With HSE06-D3(BJ)//r²SCAN+rVV10, we obtain for (cyclopentadienyl)tris(dimethylamido)hafnium adsorbed on a full inhibitor layer of (dimethylamino)dimethyl(octyl)silane (bound by SiMe2(nOct)(NMe2) + H* → SiC10H23* + C2H7N; 2.8 per nm²) on non-crystalline SiO2 with 4.1 surface OH groups per square nanometer (cell footprint 1.45 nm²) (remark: not checked against measurements; one patch of a glass that a learned potential made; the slab has a lower form) a molecular adsorption energy (negative if bound) of -1.08 eV.
With optB88-vdW//r²SCAN+rVV10, we obtain for HfCl4 adsorbed on a full inhibitor layer of butyl(dimethylamino)dimethylsilane (bound by SiMe2(nBu)(NMe2) + H* → SiC6H15* + C2H7N; 2.5 per nm²) on amorphous HfO2 with 6.7 OH per nm² (1.19 nm² cell) (remark: not checked against measurements; one patch of a glass that a learned potential made) a molecular adsorption energy (negative if bound) of -0.70 eV.
With transition-state theory on r²SCAN+rVV10, we obtain for the reaction [C2H3O2]* + MoF6 → F* + [C2H3O2]MoF5* at a full inhibitor layer of acetic acid (bound by AcOH + OH* → C2H3O2* + H2O; 5.4 per nm²) on amorphous Al2O3 with 7.2 OH per nm² (1.11 nm² cell, gas at 10 Pa) (remark: not checked against measurements; from a constrained structure, not a true saddle; one patch of a glass that a learned potential made; other bonds change too; the constraint may raise the top; the product can fall back, so it assumes a further step that takes 1 s; the reference layer relaxed to a lower form; the slab has a lower form; with estimated vibrations) a log10 of the net rate per site in s⁻¹, ignoring competing reactions (250 °C) of -25.5, a log10 of the net rate per site in s⁻¹, ignoring competing reactions (400 °C) of -23.0 and a log10 of the net rate per site in s⁻¹, ignoring competing reactions (550 °C) of -21.3.
With transition-state theory on r²SCAN+rVV10, we obtain for the reaction MoOCl3* + H2 → MoHOCl2* + HCl on a-WO3:OH (4.1 nm⁻², W native-oxide model) after MoOCl4 chemisorption, O-H* + MoOCl4 → O-MoOCl3* + HCl (supercell area 1.46 nm², p_gas = 10 Pa) (remark: not checked against measurements; one patch of a glass that a learned potential made; the precursor's own reaction is doubtful; the reference surface relaxed to a lower form) a log10 of the net rate per site in s⁻¹, ignoring competing reactions (150 °C) of -12.3, a log10 of the net rate per site in s⁻¹, ignoring competing reactions (250 °C) of -9.5, a log10 of the net rate per site in s⁻¹, ignoring competing reactions (350 °C) of -7.6 and a log10 of the net rate per site in s⁻¹, ignoring competing reactions (450 °C) of -6.2.
Calculations on the reaction O-[C3H9Si]* + Hf(NMe2)4 → O-Hf(NMe2)3* + [C3H9Si]NMe2 (Hf(NMe2)4 = tetrakis(dimethylamido)hafnium) at a full inhibitor layer of (dimethylamino)trimethylsilane (bound by SiMe3(NMe2) + H* → SiC3H9* + C2H7N; 2.8 per nm²) on wurtzite CoO(0001) with 5.7 bridging OH per nm² (a model of native cobalt oxide) (cell footprint 1.40 nm²) with optB88-vdW//r²SCAN+rVV10 (remark: not checked against measurements; other bonds change too; this method nearly closes the oxide's gap) yield a reaction energy (from the separated reactants to the separated products) of 0.15 eV.
With rev-vdW-DF2//r²SCAN+rVV10, we obtain for the reaction [C8H17S]* + Ru(EtCp)2 → EtCp* + [C8H17S]Ru(EtCp) (Ru(EtCp)2 = bis(ethylcyclopentadienyl)ruthenium) at a full inhibitor layer of 1-octanethiol (bound by OctSH → C8H17S* + ½ H2; 5.6 per nm²) on pristine TiN(100) (cell footprint 1.78 nm²) (remark: not checked against measurements; from a constrained structure, not a true saddle; its electronic state is in doubt) an activation barrier (from the adsorbed state) of 13.46 eV.
Calculations on tricarbonyl(cycloheptatriene)molybdenum adsorbed on a full inhibitor layer of butanal (bound by butanal → C4H7O* + ½ H2; 4.0 per nm²) on bare (110) face of tungsten (cell footprint 1.48 nm²) with r²SCAN+rVV10 yield a shortest distance from the molecule's H to an inhibitor's H of 2.20 Å, a height of the precursor's Mo above the undisturbed layer's top heavy atom of 2.3 Å and a net Bader charge of the adsorbed molecule of -0.01 e.
Calculations on RuO4 adsorbed on La2O3(0001) (hexagonal, hydroxylated, 10.0 OH/nm²) (supercell area 1.20 nm², p_gas = 10 Pa) with transition-state theory on rev-vdW-DF2//r²SCAN+rVV10 (remark: not checked against measurements; an electron probably moves on adsorption; its electronic state is in doubt; the slab has a lower form; the surface has many forms, and lower ones may exist) yield a log10 of the equilibrium fractional coverage by the intact molecule, ignoring reactions (250 °C) of -5.0.
Calculations on the reaction 2 SiC4H11O3* → SiC4H12O3* + C4H9 + SiHO3* at a full inhibitor layer of butyltrihydroxysilane (bound by Si(nBu)(OH)3 → SiC4H11O3* + ½ H2; 5.1 per nm²) on bare (0001) face of ruthenium (cell footprint 1.57 nm²) with optB88-vdW//r²SCAN+rVV10 (remark: r2SCAN+rVV10 missed its lab check on layers' densities and losses) yield an activation barrier of 2.63 eV.
With ωB97M-V//r²SCAN+rVV10, we obtain for the reaction N-H* + HfCl4 → N-HfCl3* + HCl at a full inhibitor layer of pinacolborane (bound by HBpin + H* → BC6H12O2* + H2; 1.7 per nm²), less one molecule per cell, on a-Si3N4 with 4.3 NH2/nm² and 4.3 NH/nm² (cell footprint 1.16 nm²) (remark: not checked against measurements; its edge-sharing tetrahedra may be unusually reactive; one patch of a glass that a learned potential made; the slab has a lower form) a transition-state energy (relative to the separated reactants) of -1.29 eV, an activation barrier (from the adsorbed state) of 0.92 eV, a shift of the transition-state energy by the inhibitor (inhibited less uninhibited surface, each at its best site) of 0.03 eV, a reaction energy (from the separated reactants to the adsorbed products) of -1.44 eV and a reaction energy (from the separated reactants to the separated products) of -0.98 eV.
Calculations on the reaction O-H* + MoCl5 → O-MoCl4* + HCl at a full inhibitor layer of pyridine (bound by pyridine → C5H4N* + H*; 2.0 per nm²), less one molecule per cell, on amorphous MoO3 with 4.1 OH/nm² (model of the native oxide on Mo) (cell footprint 1.46 nm²) with HSE06-D3(BJ)//r²SCAN+rVV10 (remark: not checked against measurements; a structure isn't fully relaxed; its electronic state is in doubt; one patch of a glass that a learned potential made) yield a reaction energy (from the separated reactants to the adsorbed products) of -1.37 eV.
With r²SCAN+rVV10, we obtain for the reaction RuCp2 → C10H9Ru* + H* (by C-H scission; RuCp2 = bis(cyclopentadienyl)ruthenium) on bare W-terminated WC(0001) (cell footprint 0.88 nm²) (remark: not checked against measurements) a reaction energy (from the separated reactants to the adsorbed products, with the surface annealed) of -3.44 eV.
Calculations on the reaction SiMe3(NMe2) → SiMe3* + NMe2* (SiMe3(NMe2) = (dimethylamino)trimethylsilane) on bare TaN(100), cubic phase, distorted (supercell area 1.54 nm², p_gas = 10 Pa) with transition-state theory on rev-vdW-DF2//r²SCAN+rVV10 (remark: this method missed its lab check on sticking probabilities; a structure isn't fully relaxed; its electronic state is in doubt; the ideal slab's distortion is peculiar to this cell; the saddle may be that of another motion) yield a log10 of the rate constant of the reaction from the adsorbed state in s⁻¹ (250 °C) of 8.1.
Calculations on the reaction C8H18O3P* + H2 → OctPO3H2 + H* at a full inhibitor layer of octylphosphonic acid (bound by OctPO3H2 → PC8H18O3* + ½ H2; 5.4 per nm²) on bare (111) face of copper (supercell area 1.48 nm², p_gas = 10 Pa) with transition-state theory on r²SCAN+rVV10 (remark: this method missed its lab check on layers' densities and losses; other bonds change too) yield a Arrhenius activation energy of desorption of the gaseous product (250 °C) of 1.26 eV, a log10 of the prefactor of desorption of the gaseous product in s⁻¹ (250 °C) of 23.3 and a log10 of the rate constant of desorption of the gaseous product in s⁻¹ (250 °C) of 11.2.